Q: What does HSE06 give for PuPaLi2O6 in R-3?
A: The calculated least direct gap is 2.93 eV.

Task: estimate the r2SCAN shifted to the HSE06 gap result for CrGa3Mg2S8 in R-3m.
Answer: calculated onset above band gap 0.62 eV, onset of direct absorption at 10 per μm 3.32 eV, direct absorption at 589 nm 0.00 per μm and efficiency of an ideal solar cell 0.5 μm thick by direct absorption 5.8 %

Q: What does r²SCAN give for TaLaSr2N4 in Pmn2_1?
A: The calculated least direct gap with spin-orbit coupling is 2.14 eV.

Q: What does r²SCAN give for ZnRb4Si2O7 in P-1?
A: The electron density of states mass is 0.52 m_e, the effective density of conduction states at 300 K is 9.4e+18 per cm³, the distance to the next conduction band is 1.81 eV, the hole mass is 9.2 m_e, the hole density of states mass is 15 m_e and the effective density of valence states at 300 K is 1.4e+21 per cm³.

Q: What does r²SCAN give for Co6FeMo in P4/mmm?
A: The states at the Fermi level per eV per atom of its element (Mo 4d) is 0.78, the states at the Fermi level per eV per atom of its element (Fe 3d) is 0.25 and the states at the Fermi level per eV per atom of its element (Co 3d) is 1.01.

Task: estimate the r²SCAN result for Sn7In2Ba3 in R-3m.
Answer: formation energy -0.41 eV per atom

Q: What does r²SCAN give for Al4Ir3Mn in Pmmm?
A: The unscreened plasma energy of free electrons is 4.42 eV, the least unscreened plasma energy over polarisations is 3.57 eV, the sunlight absorbed by an opaque piece is 46 %, the daylight through a 10 nm film is 34 % and the mean interband ε2 from 800 to 2500 nm is 28.

Q: What does r²SCAN give for AlGaCu2Y in Imm2?
A: The volume is 17.0 Å³ per atom.